First-principles data

Task: estimate the DFT-HSE06 result for Al substituting for Sn in Ti2ZnSn (P4/mmm) (1 in 8).
Answer: D(E) averaged from about 0.4 eV below to about 0.4 eV above EF 0.515 states/eV per atom

Task: estimate the PET-MAD-S 1.6 (machine-learned potential) result for YLuCl6 (Fm-3m).
Answer: ΔEf -2.54 eV/atom

Q: What does DFT-r2SCAN give for Zn₃Se₂Te (Cc, #9)?
A: The average volume per atom is 24.6 Å^3/atom.

Task: estimate the DFT-HSE06 result for Y2LuScO6 (P21/c).
Answer: smallest interatomic separation 2.081 Å

Task: estimate the MS-B86bl result for a neutral N monovacancy (next to 1 Mo and 5 W) in W₃MoN₄ (Pmn2₁, #31) (supercell size: 32 atoms).
Answer: D(E) averaged from about 0.4 eV below to about 0.4 eV above EF 0.446 states/eV per atom

Task: estimate the DFT-r2SCAN result for Nb on the Mo site in VMoSb₄ (Cm, #8) (site fraction 1/6).
Answer: lattice constant a 10.07 Å, lattice constant b 3.630 Å, length of lattice vector c 8.125 Å, doped-site bond distance d_avg, averaged over the 9 nearest neighbours 2.898 Å and volume change per atom 0.564 %

Q: What does DFT-HSE06 give for a neutral P-on-As antisite (site 2 of 2) in In7P3As4 (Imm2) (28-atom cell, from the pure elements) (remark: doubtful: it includes the strain energy of another functional's geometry)?
A: The formation enthalpy is 0.06 eV.

Task: estimate the DFT-r2SCAN result for a neutral Al monovacancy in RuPtZnAl (F-43m, #216) (supercell size: 32 atoms).
Answer: D(E) averaged from about 0.4 eV below to about 0.4 eV above EF 0.447 states/eV per atom